First-principles data

| Crystal | Symmetry | Case | Functional | Result | experiment |
|---|---|---|---|---|---|
| GaTeCl | Pca2$_1$ | (010) face | r²SCAN+rVV10 | γ$_{surf}$ 0.09 J/m² | - |
| VWNi$_2$B$_2$ | Cm | - | r2SCAN | theoretical density 10.50 g/cm3; cohesive energy per atom 6.21 eV per atom; N(E$_F$) 0.49 per eV per atom | - |
| Lu6Mg5Ge5O24 | I-42d | - | r2SCAN | modulus of rigidity 84 GPa; modulus of elasticity 213 GPa | - |
| TiO$_2$ | Cm | - | r2SCAN | theoretical density 3.80 g/cm3; energy relative to the most stable decomposition products 108 meV/atom; cohesive energy per atom 6.67 eV per atom | TiO2 (phase not stated): cohesive energy = 1916 kJ/mol, or 6.6193 eV per atom (atomization enthalpy from thermochemical formation enthalpies); TiO2 (rutile, P42/mnm): density = 4.23 g/cm³ |
| CaYAlTiO6 | P21 | - | r2SCAN | magnetization M 0.00 Bohr magnetons per atom | - |
| CaY$_2$MgAl$_2$Hf$_2$O$_{12}$ | I$\bar{4}$2d | - | r²SCAN+U, at the ground state's structure | estimated depth of the Ce³⁺ 5d level below the conduction band edge 0.84 eV | - |
| Bi2MgO6 | P-31m | - | r²SCAN+rVV10 | modulus of rigidity 30 GPa; modulus of elasticity 77 GPa | - |
| Co$_6$Ta$_2$O$_9$(TeO$_3$)$_2$ | R32 | - | r²SCAN+U+rVV10 | V/N 12.3 Å³ per atom | - |